Relaxed structures from a DFT study of HfCp(NMe2)3 adsorbed on bare wurtzite ZnO(10-10)

They can include metastable forms and reference structures, such as a clean host or a free molecule. Learned potentials proposed many of the starting structures, and made any amorphous part.

A slab (C11H23HfN3O88Zn88), relaxed in r2SCAN+rVV10 with the first 88 atoms held:
214
Lattice="14.2002 0 0 -4.99 12.9838 0 0 0 33" pbc="T T F"
O 3.46 1.016 5
O 9.461 2.196 5
O 1.262 3.377 5
O 7.263 4.557 5
O -0.936 5.737 5
O 5.065 6.918 5
O 11.066 8.098 5
O 2.867 9.278 5
O 8.868 10.459 5
O 0.668 11.639 5
O 6.67 12.819 5
Zn 12.986 1.065 5.344
Zn 4.787 2.246 5.344
Zn 10.788 3.426 5.344
Zn 2.588 4.606 5.344
Zn 8.589 5.787 5.344
Zn 0.39 6.967 5.344
Zn 6.391 8.148 5.344
Zn -1.808 9.328 5.344
Zn 4.193 10.508 5.344
Zn -4.006 11.688 5.344
Zn 1.995 12.869 5.344
Zn 10.117 0.603 5.815
Zn 1.917 1.783 5.815
Zn 7.918 2.964 5.815
Zn -0.281 4.144 5.815
Zn 5.72 5.324 5.815
Zn -2.479 6.505 5.815
Zn 3.522 7.685 5.815
Zn 9.523 8.865 5.815
Zn 1.324 10.046 5.815
Zn 7.325 11.226 5.815
Zn -0.875 12.406 5.815
O 0.483 0.443 5.964
O 6.484 1.623 5.964
O 12.485 2.803 5.964
O 4.286 3.984 5.964
O 10.287 5.164 5.964
O 2.088 6.344 5.964
O 8.089 7.525 5.964
O -0.11 8.705 5.964
O 5.891 9.885 5.964
O -2.308 11.066 5.964
O 3.693 12.246 5.964
O 10.58 1.04 7.765
O 2.381 2.22 7.765
O 8.382 3.401 7.765
O 0.182 4.581 7.765
O 6.184 5.761 7.765
O -2.016 6.942 7.765
O 3.985 8.122 7.765
O 9.986 9.303 7.765
O 1.787 10.483 7.765
O 7.788 11.663 7.765
O -0.411 12.844 7.765
Zn 0.013 0.011 7.878
Zn 6.014 1.191 7.878
Zn 12.015 2.372 7.878
Zn 3.816 3.552 7.878
Zn 9.817 4.732 7.878
Zn 1.617 5.912 7.878
Zn 7.619 7.093 7.878
Zn -0.581 8.273 7.878
Zn 5.42 9.454 7.878
Zn -2.779 10.634 7.878
Zn 3.222 11.814 7.878
Zn 3.03 0.621 8.675
Zn 9.03 1.801 8.675
Zn 0.831 2.982 8.675
Zn 6.832 4.162 8.675
Zn -1.367 5.343 8.675
Zn 4.634 6.523 8.675
Zn 10.635 7.703 8.675
Zn 2.436 8.883 8.675
Zn 8.437 10.064 8.675
Zn 0.238 11.244 8.675
Zn 6.239 12.425 8.675
O 7.588 0.453 8.758
O -0.611 1.634 8.758
O 5.39 2.814 8.758
O 11.391 3.994 8.758
O 3.191 5.175 8.758
O 9.192 6.355 8.758
O 0.993 7.535 8.758
O 6.994 8.716 8.758
O -1.205 9.896 8.758
O 4.796 11.076 8.758
O -3.403 12.257 8.758
O -3.106 8.114 10.544
O 0.696 11.689 10.539
Zn 7.13 0.043 10.637
O 3.5 1.025 10.577
Zn 13.143 1.205 10.643
O 9.492 2.223 10.56
Zn 4.935 2.39 10.645
O 1.282 3.412 10.561
Zn 10.944 3.57 10.645
O 7.292 4.573 10.559
Zn 2.735 4.752 10.637
O -0.945 5.787 10.577
Zn 8.746 5.917 10.639
O 5.086 6.945 10.557
Zn 0.504 7.125 10.642
Zn 6.534 8.292 10.637
O 2.864 9.321 10.565
Zn -1.69 9.461 10.616
O 8.915 10.473 10.555
Zn 4.327 10.651 10.635
Zn -3.84 11.81 10.648
O 6.707 12.845 10.558
Zn 10.126 0.604 11.435
Zn 1.916 1.784 11.421
Zn -0.297 4.163 11.432
Zn 5.731 5.332 11.44
Zn 3.506 7.69 11.413
Zn 1.279 10.076 11.444
Zn 7.343 11.216 11.427
O 0.497 0.436 11.547
Zn 7.926 2.964 11.454
O 2.071 6.359 11.523
Zn 11.682 6.536 11.523
O 8.073 7.515 11.523
Zn 9.526 8.824 11.457
O 5.888 9.903 11.53
O 3.692 12.262 11.539
Zn -0.839 12.394 11.491
O 6.48 1.629 11.575
O 12.494 2.802 11.559
O 4.287 3.998 11.55
O 10.29 5.158 11.552
O -0.152 8.731 11.575
O -2.275 11.057 11.58
O 2.375 2.244 13.34
O 3.998 8.123 13.321
O 10.025 9.295 13.292
O 1.693 10.518 13.322
O 10.584 1.028 13.355
O 8.404 3.408 13.366
O 0.177 4.604 13.353
O 6.213 5.755 13.354
O -2.043 6.995 13.415
O 7.789 11.651 13.35
Zn 3.183 11.812 13.449
O -0.406 12.755 13.415
Zn 5.998 1.163 13.511
Zn 12.021 2.371 13.509
Zn 3.817 3.581 13.497
Zn 9.839 4.788 13.514
Zn 1.627 5.936 13.46
Zn 7.691 7.092 13.483
Zn -0.602 8.307 13.471
Zn 5.443 9.457 13.47
Zn -2.751 10.605 13.464
Zn -4.967 12.981 13.487
Zn 2.903 0.516 13.917
Zn 0.663 2.858 13.946
Zn 4.517 6.393 13.946
Zn 2.329 8.822 13.896
Zn 8.335 9.9 13.938
Zn 6.075 12.254 13.939
Zn 8.881 1.657 13.96
Zn 6.686 4.002 13.954
Zn -1.535 5.243 13.95
O 0.991 7.574 14.22
O 7.561 0.42 14.331
O 13.577 1.592 14.314
O 5.349 2.776 14.31
O 11.381 3.972 14.321
O 3.165 5.185 14.306
O 9.247 6.398 14.282
O 6.974 8.682 14.275
O 4.729 11.039 14.281
O -3.384 12.226 14.269
Zn 10.597 7.739 14.444
Zn 0.205 11.201 14.426
O -1.316 9.797 14.646
H -4.03 10.594 15.695
H 2.662 11.146 15.881
H 8.799 9.451 15.976
H 2.067 9.475 16.095
H 0.865 7.314 16.227
N 10.736 8.606 16.273
C 9.819 9.754 16.299
H -2.315 12.066 16.29
C 1.973 10.511 16.449
N 0.582 10.984 16.358
H -1.588 6.393 16.726
H 9.073 7.363 16.712
Hf -1.286 9.479 16.738
H 1.441 12.89 16.721
H -0.313 12.862 16.808
C 0.581 12.29 17.043
C 0.269 7.56 17.095
C 10.059 7.603 17.125
H 10.614 6.669 17.177
C -1.044 7.099 17.338
H 9.686 10.119 17.324
C -2.573 12.053 17.355
H -3.661 12.194 17.396
H 2.333 10.522 17.485
H -2.109 12.924 17.837
N -2.167 10.813 17.997
H 9.908 7.987 18.144
C 0.604 8.447 18.142
H 0.629 12.166 18.134
H 1.542 8.955 18.268
C -1.505 7.693 18.543
H -2.463 7.537 19.006
C -0.479 8.518 19.034
C -2.618 10.833 19.373
H -3.682 11.106 19.426
H -0.511 9.121 19.927
H -2.504 9.864 19.851
H -2.069 11.581 19.965

A slab (C11H23HfN3O88Zn88), relaxed in r2SCAN+rVV10 with the first 88 atoms held:
214
Lattice="14.2002 0 0 -4.99 12.9838 0 0 0 33" pbc="T T F"
O 3.46 1.016 5
O 9.461 2.196 5
O 1.262 3.377 5
O 7.263 4.557 5
O -0.936 5.737 5
O 5.065 6.918 5
O 11.066 8.098 5
O 2.867 9.278 5
O 8.868 10.459 5
O 0.668 11.639 5
O 6.67 12.819 5
Zn 12.986 1.065 5.344
Zn 4.787 2.246 5.344
Zn 10.788 3.426 5.344
Zn 2.588 4.606 5.344
Zn 8.589 5.787 5.344
Zn 0.39 6.967 5.344
Zn 6.391 8.148 5.344
Zn -1.808 9.328 5.344
Zn 4.193 10.508 5.344
Zn -4.006 11.688 5.344
Zn 1.995 12.869 5.344
Zn 10.117 0.603 5.815
Zn 1.917 1.783 5.815
Zn 7.918 2.964 5.815
Zn -0.281 4.144 5.815
Zn 5.72 5.324 5.815
Zn -2.479 6.505 5.815
Zn 3.522 7.685 5.815
Zn 9.523 8.865 5.815
Zn 1.324 10.046 5.815
Zn 7.325 11.226 5.815
Zn -0.875 12.406 5.815
O 0.483 0.443 5.964
O 6.484 1.623 5.964
O 12.485 2.803 5.964
O 4.286 3.984 5.964
O 10.287 5.164 5.964
O 2.088 6.344 5.964
O 8.089 7.525 5.964
O -0.11 8.705 5.964
O 5.891 9.885 5.964
O -2.308 11.066 5.964
O 3.693 12.246 5.964
O 10.58 1.04 7.765
O 2.381 2.22 7.765
O 8.382 3.401 7.765
O 0.182 4.581 7.765
O 6.184 5.761 7.765
O -2.016 6.942 7.765
O 3.985 8.122 7.765
O 9.986 9.303 7.765
O 1.787 10.483 7.765
O 7.788 11.663 7.765
O -0.411 12.844 7.765
Zn 0.013 0.011 7.878
Zn 6.014 1.191 7.878
Zn 12.015 2.372 7.878
Zn 3.816 3.552 7.878
Zn 9.817 4.732 7.878
Zn 1.617 5.912 7.878
Zn 7.619 7.093 7.878
Zn -0.581 8.273 7.878
Zn 5.42 9.454 7.878
Zn -2.779 10.634 7.878
Zn 3.222 11.814 7.878
Zn 3.03 0.621 8.675
Zn 9.03 1.801 8.675
Zn 0.831 2.982 8.675
Zn 6.832 4.162 8.675
Zn -1.367 5.343 8.675
Zn 4.634 6.523 8.675
Zn 10.635 7.703 8.675
Zn 2.436 8.883 8.675
Zn 8.437 10.064 8.675
Zn 0.238 11.244 8.675
Zn 6.239 12.425 8.675
O 7.588 0.453 8.758
O -0.611 1.634 8.758
O 5.39 2.814 8.758
O 11.391 3.994 8.758
O 3.191 5.175 8.758
O 9.192 6.355 8.758
O 0.993 7.535 8.758
O 6.994 8.716 8.758
O -1.205 9.896 8.758
O 4.796 11.076 8.758
O -3.403 12.257 8.758
O 3.489 1.066 10.539
O 8.897 10.474 10.544
Zn 7.119 0.028 10.635
Zn 13.152 1.187 10.648
O 9.499 2.221 10.558
Zn 4.932 2.404 10.636
O 1.302 3.386 10.577
Zn 10.945 3.566 10.643
O 7.293 4.584 10.56
Zn 2.737 4.751 10.645
O -0.916 5.773 10.561
Zn 8.746 5.93 10.645
O 5.094 6.934 10.559
Zn 0.537 7.113 10.638
O 11.058 8.148 10.577
Zn 6.548 8.278 10.639
O 2.887 9.306 10.557
Zn -1.694 9.485 10.642
Zn 4.336 10.652 10.637
O 0.667 11.682 10.565
Zn -3.887 11.821 10.616
O 6.718 12.833 10.555
Zn 10.135 0.592 11.427
Zn 7.929 2.965 11.435
Zn -0.282 4.145 11.42
Zn -2.495 6.524 11.433
Zn 3.533 7.692 11.44
Zn 1.308 10.051 11.414
Zn -0.918 12.436 11.444
O 6.484 1.639 11.539
Zn 1.953 1.771 11.491
O 12.5 2.797 11.546
Zn 5.728 5.325 11.454
O -0.127 8.72 11.525
Zn 9.485 8.896 11.522
O 5.876 9.876 11.523
Zn 7.329 11.185 11.458
O 3.69 12.263 11.53
O 0.518 0.433 11.58
O 4.282 3.99 11.575
O 10.296 5.163 11.559
O 2.089 6.359 11.551
O 8.092 7.519 11.552
O -2.349 11.091 11.576
O 0.177 4.604 13.339
O 1.799 10.484 13.322
O 7.829 11.655 13.293
O -0.504 12.878 13.322
O 10.581 1.027 13.35
Zn 5.976 1.189 13.447
O 2.386 2.133 13.415
O 8.386 3.389 13.355
O 6.206 5.769 13.366
O -2.02 6.965 13.353
O 4.016 8.117 13.354
O 9.962 9.355 13.413
Zn 12.025 2.358 13.486
Zn 3.8 3.524 13.511
Zn 9.823 4.731 13.509
Zn 1.619 5.942 13.497
Zn 7.641 7.148 13.514
Zn -0.572 8.298 13.463
Zn 5.494 9.453 13.483
Zn -2.798 10.668 13.473
Zn 3.245 11.818 13.471
Zn -4.947 12.965 13.465
Zn 8.868 1.631 13.939
Zn 0.704 2.876 13.916
Zn -1.535 5.218 13.946
Zn 2.319 8.754 13.946
Zn 0.13 11.181 13.898
Zn 6.139 12.26 13.939
Zn 6.683 4.018 13.959
Zn 4.488 6.363 13.954
Zn 10.468 7.603 13.95
O -1.208 9.934 14.228
O 7.521 0.416 14.28
O -0.592 1.602 14.267
O 5.363 2.78 14.329
O 11.379 3.953 14.314
O 3.152 5.137 14.31
O 9.183 6.333 14.321
O 0.968 7.546 14.307
O 7.051 8.759 14.281
O 4.777 11.043 14.275
Zn 3 0.58 14.426
Zn 8.403 10.098 14.442
O -3.51 12.159 14.647
H 7.971 12.942 15.701
H 5.462 0.519 15.869
H 6.608 11.791 15.981
H -0.126 11.832 16.093
H 0.496 1.443 16.275
H -1.299 9.697 16.255
N 8.55 10.957 16.274
C 7.625 12.099 16.303
N 3.383 0.361 16.357
C -0.216 12.87 16.442
H 4.243 2.267 16.72
H 10.455 8.754 16.735
H 6.898 9.697 16.707
Hf -3.475 11.842 16.739
H 2.49 2.238 16.82
C 3.386 1.666 17.047
C -1.904 9.942 17.117
C 7.881 9.945 17.123
H 8.446 9.017 17.172
C 0.225 1.434 17.336
C -3.214 9.468 17.349
H 7.491 12.463 17.329
H 13.336 1.572 17.362
H 0.15 12.885 17.476
H 0.681 2.307 17.821
N 0.627 0.197 17.987
H 3.443 1.538 18.137
H 7.725 10.324 18.142
C -1.586 10.835 18.165
H -0.655 11.354 18.297
C -3.691 10.061 18.549
H 9.549 9.895 19.005
C -2.678 10.897 19.047
C 0.163 0.221 19.358
H 13.301 0.501 19.401
H 9.476 12.235 19.838
H -2.725 11.502 19.937
H 0.712 0.965 19.955

A slab (C11H23HfN3O88Zn88), relaxed in r2SCAN+rVV10 with the first 88 atoms held:
214
Lattice="14.2002 0 0 -4.99 12.9838 0 0 0 33" pbc="T T F"
O 3.46 1.016 5
O 9.461 2.196 5
O 1.262 3.377 5
O 7.263 4.557 5
O -0.936 5.737 5
O 5.065 6.918 5
O 11.066 8.098 5
O 2.867 9.278 5
O 8.868 10.459 5
O 0.668 11.639 5
O 6.67 12.819 5
Zn 12.986 1.065 5.344
Zn 4.787 2.246 5.344
Zn 10.788 3.426 5.344
Zn 2.588 4.606 5.344
Zn 8.589 5.787 5.344
Zn 0.39 6.967 5.344
Zn 6.391 8.148 5.344
Zn -1.808 9.328 5.344
Zn 4.193 10.508 5.344
Zn -4.006 11.688 5.344
Zn 1.995 12.869 5.344
Zn 10.117 0.603 5.815
Zn 1.917 1.783 5.815
Zn 7.918 2.964 5.815
Zn -0.281 4.144 5.815
Zn 5.72 5.324 5.815
Zn -2.479 6.505 5.815
Zn 3.522 7.685 5.815
Zn 9.523 8.865 5.815
Zn 1.324 10.046 5.815
Zn 7.325 11.226 5.815
Zn -0.875 12.406 5.815
O 0.483 0.443 5.964
O 6.484 1.623 5.964
O 12.485 2.803 5.964
O 4.286 3.984 5.964
O 10.287 5.164 5.964
O 2.088 6.344 5.964
O 8.089 7.525 5.964
O -0.11 8.705 5.964
O 5.891 9.885 5.964
O -2.308 11.066 5.964
O 3.693 12.246 5.964
O 10.58 1.04 7.765
O 2.381 2.22 7.765
O 8.382 3.401 7.765
O 0.182 4.581 7.765
O 6.184 5.761 7.765
O -2.016 6.942 7.765
O 3.985 8.122 7.765
O 9.986 9.303 7.765
O 1.787 10.483 7.765
O 7.788 11.663 7.765
O -0.411 12.844 7.765
Zn 0.013 0.011 7.878
Zn 6.014 1.191 7.878
Zn 12.015 2.372 7.878
Zn 3.816 3.552 7.878
Zn 9.817 4.732 7.878
Zn 1.617 5.912 7.878
Zn 7.619 7.093 7.878
Zn -0.581 8.273 7.878
Zn 5.42 9.454 7.878
Zn -2.779 10.634 7.878
Zn 3.222 11.814 7.878
Zn 3.03 0.621 8.675
Zn 9.03 1.801 8.675
Zn 0.831 2.982 8.675
Zn 6.832 4.162 8.675
Zn -1.367 5.343 8.675
Zn 4.634 6.523 8.675
Zn 10.635 7.703 8.675
Zn 2.436 8.883 8.675
Zn 8.437 10.064 8.675
Zn 0.238 11.244 8.675
Zn 6.239 12.425 8.675
O 7.588 0.453 8.758
O -0.611 1.634 8.758
O 5.39 2.814 8.758
O 11.391 3.994 8.758
O 3.191 5.175 8.758
O 9.192 6.355 8.758
O 0.993 7.535 8.758
O 6.994 8.716 8.758
O -1.205 9.896 8.758
O 4.796 11.076 8.758
O -3.403 12.257 8.758
O 1.287 3.402 10.549
Zn 7.13 0.038 10.641
O 3.461 1.064 10.576
Zn 13.13 1.191 10.636
O 9.434 2.233 10.581
Zn 4.922 2.394 10.63
Zn 10.903 3.551 10.626
O 7.271 4.592 10.559
Zn 2.711 4.75 10.608
O -0.887 5.754 10.553
Zn 8.721 5.925 10.637
O 5.096 6.941 10.554
Zn 0.545 7.107 10.636
O -3.089 8.134 10.552
Zn 6.535 8.285 10.638
O 2.912 9.255 10.589
O 8.892 10.502 10.556
Zn 4.324 10.641 10.634
O 0.703 11.658 10.566
Zn -3.847 11.835 10.645
O 6.676 12.848 10.56
Zn -1.639 9.473 10.651
Zn 10.087 0.608 11.434
Zn -0.294 4.101 11.439
Zn -2.474 6.493 11.404
Zn 9.525 8.871 11.411
Zn 1.345 10.036 11.44
Zn 7.304 11.221 11.431
Zn -0.866 12.431 11.434
O 0.487 0.449 11.544
O 6.462 1.628 11.544
Zn 1.888 1.813 11.5
O 12.457 2.792 11.521
Zn 7.866 3.002 11.507
O 4.259 4.011 11.522
O 10.289 5.168 11.523
Zn 5.721 5.341 11.5
O 8.098 7.542 11.528
Zn 3.588 7.659 11.535
O -2.286 11.081 11.549
O 2.113 6.351 11.558
O -0.089 8.701 11.568
O 5.869 9.882 11.553
O 3.676 12.238 11.556
O 0.187 4.571 13.306
O 6.146 5.765 13.348
O -1.971 6.943 13.314
O 10.025 9.343 13.314
O 7.784 11.694 13.332
O 10.544 1.025 13.354
O 2.342 2.288 13.41
O 8.3 3.426 13.422
Zn 3.863 3.55 13.38
Zn 1.589 5.921 13.394
O 1.802 10.441 13.373
O -0.407 12.867 13.357
Zn 0.026 0.049 13.488
Zn 6.02 1.255 13.496
Zn 12.014 2.349 13.457
Zn 9.788 4.712 13.453
Zn 7.605 7.079 13.471
O 4.01 7.977 13.49
Zn -0.534 8.27 13.516
Zn 5.391 9.42 13.488
Zn -2.735 10.668 13.5
Zn 3.214 11.822 13.504
Zn 2.878 0.532 13.948
Zn -1.538 5.173 13.876
Zn 10.528 7.596 13.874
Zn 8.318 9.953 13.899
Zn 0.107 11.13 13.95
Zn 6.068 12.261 13.943
Zn 8.853 1.685 13.961
Zn 2.321 8.714 13.998
O 9.217 6.362 14.203
O 6.997 8.726 14.232
O 7.539 0.429 14.321
O 13.549 1.621 14.285
Zn 0.695 2.939 14.316
O 5.362 2.85 14.275
O 11.335 3.947 14.271
O -1.196 9.871 14.321
O 4.75 11.021 14.317
O -3.414 12.258 14.313
Zn 6.73 4.18 14.365
O 0.997 7.457 14.369
O 3.108 5.096 14.472
Zn 4.749 6.457 14.521
H 3.634 1.904 15.911
H -0.204 5.533 15.955
H -1.31 4.113 16.071
N 0.767 3.667 16.282
Hf 2.619 4.708 16.373
H 3.112 7.873 16.438
C -0.387 4.571 16.454
H 8.496 4.675 16.55
C 6.294 4.867 16.477
C 7.615 5.306 16.542
C 5.428 6.053 16.498
H 5.939 3.859 16.642
C 7.628 6.724 16.629
H 8.516 7.337 16.625
C 6.331 7.175 16.656
H 6.024 8.21 16.721
H -0.405 1.984 16.802
H 1.334 1.733 16.94
H 5.065 1.851 16.915
C 3.98 2.02 16.945
C 0.536 2.458 17.097
H 4.544 6.048 17.143
H 1.549 8.27 17.171
C 2.487 7.721 17.324
N 3.64 3.336 17.448
H -0.553 4.791 17.515
N 2.252 6.309 17.54
H 3.526 1.23 17.56
H 0.497 2.707 18.165
H 3.018 8.167 18.176
C 4.109 3.514 18.809
C 1.569 6.054 18.795
H 0.591 6.552 18.836
H 5.2 3.4 18.871
H 1.398 4.979 18.936
H 3.865 4.512 19.179
H 3.658 2.775 19.487
H 2.161 6.404 19.652

A slab (C11H23HfN3O88Zn88), relaxed in r2SCAN+rVV10 with the first 88 atoms held:
214
Lattice="14.2002 0 0 -4.99 12.9838 0 0 0 33" pbc="T T F"
O 3.46 1.016 5
O 9.461 2.196 5
O 1.262 3.377 5
O 7.263 4.557 5
O -0.936 5.737 5
O 5.065 6.918 5
O 11.066 8.098 5
O 2.867 9.278 5
O 8.868 10.459 5
O 0.668 11.639 5
O 6.67 12.819 5
Zn 12.986 1.065 5.344
Zn 4.787 2.246 5.344
Zn 10.788 3.426 5.344
Zn 2.588 4.606 5.344
Zn 8.589 5.787 5.344
Zn 0.39 6.967 5.344
Zn 6.391 8.148 5.344
Zn -1.808 9.328 5.344
Zn 4.193 10.508 5.344
Zn -4.006 11.688 5.344
Zn 1.995 12.869 5.344
Zn 10.117 0.603 5.815
Zn 1.917 1.783 5.815
Zn 7.918 2.964 5.815
Zn -0.281 4.144 5.815
Zn 5.72 5.324 5.815
Zn -2.479 6.505 5.815
Zn 3.522 7.685 5.815
Zn 9.523 8.865 5.815
Zn 1.324 10.046 5.815
Zn 7.325 11.226 5.815
Zn -0.875 12.406 5.815
O 0.483 0.443 5.964
O 6.484 1.623 5.964
O 12.485 2.803 5.964
O 4.286 3.984 5.964
O 10.287 5.164 5.964
O 2.088 6.344 5.964
O 8.089 7.525 5.964
O -0.11 8.705 5.964
O 5.891 9.885 5.964
O -2.308 11.066 5.964
O 3.693 12.246 5.964
O 10.58 1.04 7.765
O 2.381 2.22 7.765
O 8.382 3.401 7.765
O 0.182 4.581 7.765
O 6.184 5.761 7.765
O -2.016 6.942 7.765
O 3.985 8.122 7.765
O 9.986 9.303 7.765
O 1.787 10.483 7.765
O 7.788 11.663 7.765
O -0.411 12.844 7.765
Zn 0.013 0.011 7.878
Zn 6.014 1.191 7.878
Zn 12.015 2.372 7.878
Zn 3.816 3.552 7.878
Zn 9.817 4.732 7.878
Zn 1.617 5.912 7.878
Zn 7.619 7.093 7.878
Zn -0.581 8.273 7.878
Zn 5.42 9.454 7.878
Zn -2.779 10.634 7.878
Zn 3.222 11.814 7.878
Zn 3.03 0.621 8.675
Zn 9.03 1.801 8.675
Zn 0.831 2.982 8.675
Zn 6.832 4.162 8.675
Zn -1.367 5.343 8.675
Zn 4.634 6.523 8.675
Zn 10.635 7.703 8.675
Zn 2.436 8.883 8.675
Zn 8.437 10.064 8.675
Zn 0.238 11.244 8.675
Zn 6.239 12.425 8.675
O 7.588 0.453 8.758
O -0.611 1.634 8.758
O 5.39 2.814 8.758
O 11.391 3.994 8.758
O 3.191 5.175 8.758
O 9.192 6.355 8.758
O 0.993 7.535 8.758
O 6.994 8.716 8.758
O -1.205 9.896 8.758
O 4.796 11.076 8.758
O -3.403 12.257 8.758
O -0.918 5.753 10.54
O -3.115 8.108 10.546
O 2.903 9.309 10.54
Zn 7.131 0.032 10.63
O 3.502 1.009 10.581
O 9.474 2.222 10.56
Zn 4.91 2.411 10.633
O 1.261 3.418 10.58
Zn 10.946 3.541 10.636
O 7.219 4.598 10.588
Zn 8.682 5.923 10.631
O 5.07 6.948 10.553
Zn 0.512 7.09 10.599
Zn 6.516 8.281 10.636
Zn -1.699 9.462 10.606
O 8.933 10.489 10.552
Zn 4.355 10.627 10.622
O 0.718 11.651 10.567
O 6.726 12.863 10.558
Zn 13.182 1.215 10.656
Zn 2.699 4.779 10.656
Zn -3.805 11.816 10.666
Zn 10.154 0.628 11.439
Zn 7.924 3.002 11.445
Zn 11.647 6.409 11.373
Zn 9.514 8.847 11.433
Zn 7.361 11.239 11.424
O 6.487 1.648 11.52
Zn 1.943 1.811 11.451
Zn -0.307 4.181 11.525
O 10.207 5.107 11.525
Zn 5.655 5.367 11.53
Zn 3.497 7.686 11.468
O -0.088 8.751 11.476
O 5.923 9.913 11.536
Zn 1.384 10.062 11.508
O 3.727 12.267 11.502
Zn -0.842 12.363 11.483
O 0.536 0.438 11.558
O 12.491 2.798 11.558
O 4.245 3.995 11.558
O 2.023 6.381 11.586
O 8.069 7.53 11.553
O -2.274 11.016 11.643
O -2.032 6.917 13.177
Zn -0.616 8.218 13.209
O 3.992 8.098 13.288
O 10.012 9.293 13.333
O 7.855 11.689 13.337
O 10.533 1.058 13.387
Zn 5.941 1.285 13.399
O 2.384 2.233 13.383
O 8.359 3.332 13.403
O 0.169 4.685 13.4
O 6.102 5.796 13.443
Zn 5.436 9.414 13.448
O 1.885 10.383 13.377
Zn 3.346 11.728 13.371
O -0.388 12.792 13.378
Zn 0.106 0.023 13.512
Zn 12.021 2.417 13.521
Zn 3.78 3.653 13.52
Zn 9.846 4.688 13.506
Zn 1.593 6.042 13.523
Zn 7.604 7.077 13.501
Zn -2.706 10.567 13.571
Zn 8.757 1.533 13.944
Zn 10.52 7.533 13.917
Zn 8.323 9.936 13.933
Zn 6.167 12.318 13.944
Zn 2.919 0.501 13.977
Zn 0.676 2.936 13.957
Zn 6.679 4.067 13.973
O 7.401 0.254 14.23
O -0.598 1.624 14.275
O 5.333 2.828 14.311
O 11.434 4.034 14.287
O 3.101 5.234 14.31
Zn -1.45 5.399 14.34
O 9.173 6.313 14.274
O 7.004 8.713 14.3
O 4.859 11.058 14.3
O -3.346 12.185 14.344
Zn 4.49 6.519 14.39
Zn 2.598 8.856 14.413
Zn 0.764 11.605 14.38
O 0.906 7.769 14.479
O -1.54 9.33 14.656
H 5.744 7.927 15.929
N -1.092 6.432 16.037
Hf -0.303 8.61 15.963
H -1.693 11.421 16.08
H 0.867 5.629 16.224
C 4.716 7.739 16.236
H 3.99 9.824 16.172
N 0.384 10.917 16.163
C 3.708 8.78 16.288
H 11.082 6.997 16.373
C -0.794 11.67 16.645
H -0.625 12.755 16.559
H 11.421 5.298 16.699
C -0.095 5.607 16.744
H 2.445 10.932 16.687
H -0.425 4.559 16.817
C -2.362 6.311 16.776
C 4.239 6.651 16.989
C 1.494 11.315 17.047
C 2.663 8.277 17.126
H 1.582 12.407 17.098
H 4.765 5.72 17.157
H -2.671 9.579 17.263
C 2.97 6.971 17.505
H 1.838 8.874 17.507
H -0.974 11.461 17.704
H 0.06 5.959 17.773
H -2.228 6.554 17.835
N -0.854 8.73 17.951
H 2.355 6.313 18.099
H 1.327 10.947 18.069
C -2.196 9.243 18.191
H -2.85 8.477 18.632
H -2.191 10.098 18.882
H 0.725 7.87 19.054
C -0.277 8.277 19.198
H -0.89 7.495 19.673
H -0.201 9.101 19.924
